DFT results

Ca2SbI (R-3m, no. 166) (gap: own, wavelength: 589, thickness: 500) was studied in r2SCAN+rVV10 with independent particles and r2SCAN+rVV10's gap, at long wavelengths, where its long-wave refractive index by independent particles equals 2.59 and its long-wave birefringence by independent particles equals 0.060.